r2SCAN meta-GGA gives L12 Ni3Sn in Pm-3m (temperature: 300) a relative weight of four-phonon processes in the scattering of heat-conducting phonons at 300 K (r2SCAN Boltzmann transport) of 11.0 % and a MFP below which phonons contribute 50% of κ_lat at 300 K (r²SCAN, BTE) of 12.6 nm.